Calculated properties

When Sc2FeGa4Sn2 in I4/mmm (+1.5% biaxial strain in the (001) plane, other dimensions held) is calculated with DFT-r2SCAN, the average distance from each atom to its closest neighbor is 2.673 Å, the distance from gallium to the closest atom in its first coordination shell is 2.480 Å and the largest Ga–ligand distance in the first coordination shell is 3.056 Å.
We ran DFT-HSE06 on BaO$_{8}$Se$_{2}$Tl$_{2}$ in #166 (strained +5.4% in shear between [0001] and [11$\bar{2}$0]) and found that its average distance from each atom to its closest neighbor is 1.902 Å, its distance from oxygen to the closest atom in its first coordination shell is 1.639 Å and its largest O–ligand distance in the first coordination shell is 1.643 Å.
When Cu$_{2}$NiSn in #129 (constrained to the Ag$_{2}$NiSn lattice) is calculated with DFT-PBEsol, the average distance from each atom to its closest neighbor is 2.744 Å and the mean radius of the first coordination shell around the copper site is 2.900 Å.
When FeN$_{4}$Ta in #18 (constrained to the FeRuN$_{4}$ lattice) is calculated with DFT-r2SCAN, the average distance from each atom to its closest neighbor is 1.569 Å and the mean Ta-site bond distance (CN = 6) is 2.061 Å.
When Ag$_{7}$Cu in #123 (+2% biaxial (110) strain at constant perpendicular cell length) is calculated with DFT-r2SCAN, the average distance from each atom to its closest neighbor is 2.837 Å, the distance from copper to the closest atom in its first coordination shell is 2.693 Å and the largest Cu–ligand distance in the first coordination shell is 2.942 Å.
When CCa$_{2}$Ni$_{6}$Sn in #166 (+2.4% biaxial (0001) strain at constant perpendicular cell length) is calculated with DFT-r2SCAN, the average distance from each atom to its closest neighbor is 2.179 Å, the distance from carbon to the closest atom in its first coordination shell is 1.910 Å and the largest C–ligand distance in the first coordination shell is 1.910 Å.
When Cu$_{14}$MoV in #44 (constrained to the VMoNi$_{14}$ lattice) is calculated with DFT-r2SCAN, the average distance from each atom to its closest neighbor is 2.454 Å and the mean Cu-site bond distance (CN = 12) is 2.482 Å.
We ran DFT-PBEsol on Pd$_{5}$Pt in #189 (constrained to the Pd$_{5}$Ni lattice) and found that its average distance from each atom to its closest neighbor is 2.692 Å and its mean Pt-site bond distance (CN = 12) is 2.706 Å.
We ran DFT-PBEsol on BaBiCa in #129 (constrained to the BaCaSb lattice) and found that its average distance from each atom to its closest neighbor is 3.334 Å and its mean Bi-site bond distance (CN = 9) is 3.453 Å.
We ran DFT-HSE06 on Bi$_{2}$N$_{2}$OSTh$_{4}$ in #21 (+1.5% biaxial (100) strain at constant perpendicular cell length) and found that its average distance from each atom to its closest neighbor is 2.634 Å, its distance from nitrogen to the closest atom in its first coordination shell is 2.471 Å and its largest N–ligand distance in the first coordination shell is 2.479 Å.
We ran DFT-r2SCAN on Pd$_{5}$PtSn$_{8}$ in #10 (strained +1.2% in shear between [001] and [010]) and found that its average distance from each atom to its closest neighbor is 2.714 Å, its distance from tin to the closest atom in its first coordination shell is 2.674 Å and its largest Sn–ligand distance in the first coordination shell is 3.067 Å.
We ran DFT-r2SCAN on 4H-Ge in P63/mmc (+3% shear strain between [11-20] and [1-100]) and found that its average distance from each atom to its closest neighbor is 2.442 Å, its distance from germanium to the closest atom in its first coordination shell is 2.442 Å and its largest Ge–ligand distance in the first coordination shell is 2.474 Å.